First-principles data

Calculations on a surface Cu atom (bonded to 9 Cu, and to N of the adsorbate; 0.2 Å above the adsorbate-free surface's top heavy atom; one of 2 alike) beside the adsorbed product of the step Ti(NMe2)4 → Ti(NMe2)3* + NMe2* on clean Cu(111) (adsorbed at a surface density of 1.14 × 10¹⁴ per cm²) with r²SCAN+rVV10 (remark: the product may have lower forms) yield a shortest Cu–Cu bond length of 2.52 Å, a longest Cu-Cu bond distance of 2.63 Å and a distance from surface Cu to the bonded N atom of the adsorbate of 2.02 Å.